{"compound": "Mg diffusion in the Ir bulk", "method": "RPBE", "remark": "the same calculation in r2SCAN missed its lab check", "energy barrier for migration of the pair formed by Mg on an Ir site and an Ir vacancy [eV]": 2.46}